{"formula": "near-interface Ge dangling bond backed by three Ge, GeO2 on Ge(001)", "case": "0.9 Å into the Ge from interface 1, total charge 0, reaction: Ge-H + H′2 → Ge-H′ + HH′", "xc": "r2SCAN", "remark": "one path at one site in one model; not checked against measurements", "E(initial) w.r.t. isolated passivated site (q = 0) + gas-phase H2 [eV]": 0.14, "ΔETS relative to a lone neutral passivated DB and H2 gas [eV]": 3.02, "E_final − [E(isolated neutral passivated site) + E(H2, gas)] [eV]": 0.11}
{"formula": "silicon dangling bond with two Si neighbors and one O neighbor, near the interface between Si(001) and Al2O3", "case": "0.6 Å into the Si from interface 1, the upper (001) face of Si against Al2O3, total charge 0, reaction: Si-H + H′2 → Si-H′ + HH′", "xc": "RPBE", "remark": "one path at one site in one model; the same calculation in HSE06 missed its lab check", "E(initial) w.r.t. isolated passivated site (q = 0) + gas-phase H2 [eV]": 0.48, "ΔETS relative to a lone neutral passivated DB and H2 gas [eV]": 2.45, "E_final − [E(isolated neutral passivated site) + E(H2, gas)] [eV]": 0.48}
{"formula": "an As dangling bond (backed by one As, one Ga and one In) near the interface of Al2O3 on As-terminated In0.5Ga0.5As(001)", "case": "1.3 Å into the In0.5Ga0.5As from interface 1, the upper As-terminated (001) face of In0.5Ga0.5As against Al2O3, total charge 0, reaction: As-H + H′2 → As-H′ + HH′", "xc": "r2SCAN", "remark": "one path at one site in one model; not checked against measurements", "E(initial) w.r.t. isolated passivated site (q = 0) + gas-phase H2 [eV]": 0.11, "ΔETS relative to a lone neutral passivated DB and H2 gas [eV]": 2.26, "E_final − [E(isolated neutral passivated site) + E(H2, gas)] [eV]": 0.58}
{"formula": "Si2N• dangling-bond center near the nitrided SiO2/Si(001) interface", "case": "1.9 Å into the amorphous SiO2 from interface 2, total charge 0, reaction: N-H + H′2 → N-H′ + HH′", "xc": "RPBE", "remark": "one path at one site in one model; the same calculation in HSE06 missed its lab check", "E(initial) w.r.t. isolated passivated site (q = 0) + gas-phase H2 [eV]": 0.25, "ΔETS relative to a lone neutral passivated DB and H2 gas [eV]": 3.77, "E_final − [E(isolated neutral passivated site) + E(H2, gas)] [eV]": 0.25}
{"formula": "two-Si-backed N dangling-bond trap near Si3N4 on polar-face GaN", "case": "4.8 Å into the amorphous Si3N4 from interface 2, the N face, (000-1), of GaN against Si3N4, total charge 0, reaction: N-H + H′2 → N-H′ + HH′", "xc": "RPBE", "remark": "one path at one site in one model; not checked against measurements", "E(initial) w.r.t. isolated passivated site (q = 0) + gas-phase H2 [eV]": 1.01, "E_final − [E(isolated neutral passivated site) + E(H2, gas)] [eV]": 1.01}
{"formula": "N dangling bond bonded to three Ga, close to the interface of Si3N4 on polar Al0.25Ga0.75N faces", "case": "0.9 Å into the Al0.25Ga0.75N from interface 2, the N face, (000-1), of Al0.25Ga0.75N against Si3N4, total charge 0, reaction: N-H + H′2 → N-H′ + HH′", "xc": "HSE06", "remark": "one path at one site in one model; an end point may not be fully relaxed; not checked against measurements", "E(initial) w.r.t. isolated passivated site (q = 0) + gas-phase H2 [eV]": 0.88}
{"formula": "trivalent carbon defect bonded to three silicon atoms near the interface of SiO2 on the polar faces of 4H-SiC", "case": "0.8 Å into the 4H-SiC from interface 2, the C face, (000-1), of 4H-SiC against SiO2, total charge 0, reaction: C-H + H′2 → C-H′ + HH′", "xc": "RPBE", "remark": "one path at one site in one model; the same calculation in HSE06 missed its lab check", "E(initial) w.r.t. isolated passivated site (q = 0) + gas-phase H2 [eV]": 0.35, "ΔETS relative to a lone neutral passivated DB and H2 gas [eV]": 3.87, "E_final − [E(isolated neutral passivated site) + E(H2, gas)] [eV]": 0.35}